ωB97M-V//r2SCAN+rVV10 with a CCSD(T) cluster correction gives the reaction O-H* + GaMe3 → O-GaMe2* + CH4 (first ligand exchange) on hydroxylated α-cristobalite SiO2(101) with 4.9 single silanols per nm² (1.63 nm² simulation cell) (remark: not checked against measurements) an adsorption energy before reaction (negative if bound) of -0.80 eV, a reaction energy (from the separated reactants to the separated products) of -1.45 eV, a reaction energy (from the separated reactants to the adsorbed products, before desorption) of -1.66 eV and a desorption energy of the gaseous product of 0.21 eV.

HSE06-D3(BJ)//r2SCAN+rVV10 with a CCSD(T) cluster correction gives the reaction PH3(g) → PH2* + H* (dissociative adsorption) at the two atoms of one dimer (bare Si and bare Si) on Cl-terminated Si(001)-(2×1) except at the reaction site (2.36 nm² simulation cell) (remark: not checked against measurements) an adsorption energy before reaction (negative if bound) of -1.46 eV and a reaction energy (from the separated reactants to the product) of -2.54 eV.